Computed values

Compound & System & Method & Remark & R(Ti-N) in the transition-state geometry, bond broken [Å] & Lower bound on the imaginary frequency of the transition state [cm-1] \\
\hline
bare Nb(110) & reaction Ti(NMe2)4 → Ti(NMe2)3* + NMe2* (dissociative adsorption), 1.23 nm² cell & r²SCAN+rVV10 & its electronic state is in doubt & 2.84 & 71 \\